Computed values

According to PET-OMAD-S (machine-learned potential), c-boron nitride (remark: doubtful: it includes the strain energy of another functional's geometry) has a total-energy difference E − E_P63/mmc of -37.72 meV per atom.
At the DFT (LDA) level, cupric selenide in F-43m (remark: doubtful: it includes the strain energy of another functional's geometry) shows a total-energy difference E − E_P63/mmc of -14.54 meV per atom.
According to PBE+D3(BJ), indium(II) sulfide in Fm-3m (remark: doubtful) has a total-energy difference E − E_P63/mmc of 54.09 meV per atom.